When Pt4PdNi (No. 65) is calculated with DFT-r2SCAN, the mean atomic volume is 14.9 Å^3/atom.